tetragonal Ag2InGaSe4 (I-4) by revTPSS (remark: doubtful: it includes the strain energy of another functional's geometry) => formation energy -0.3 eV per atom
cubic RuPdP (F-43m) by RPA@r²SCAN => formation energy -0.4 eV per atom
trigonal CoNiW2P4 (P-3m1) by r2SCAN => formation energy -0.5 eV per atom
orthorhombic Pb3CdSn2Se6 (Amm2) by r2SCAN => formation energy -0.6 eV per atom
tetragonal YBiO2I2 (P4mm) by SevenNet-l3i5+D3(BJ) (machine-learned potential) => formation energy -2.1 eV per atom
WRh (P4/mmm) by PBEsol => formation energy -0.2 eV per atom
triclinic Ba2B2S5 (P1) by r2SCAN => formation energy -1.4 eV per atom
monoclinic KRbMg3GeP4 (P2) by r2SCAN => formation energy -0.6 eV per atom
orthorhombic ordered CdSe0.25Te0.75 (Cmmm) by LDA => formation energy -0.3 eV per atom
tetragonal La2Ru2GeSi (P4mm) by PET-MAD-S 1.6 (machine-learned potential) => formation energy -0.8 eV per atom
cubic NiCuZnAl (F-43m) by PET-OMat-S (machine-learned potential) => formation energy -0.3 eV per atom
AgHg2InSe2S2 (Cm) by HSE06 => formation energy -0.4 eV per atom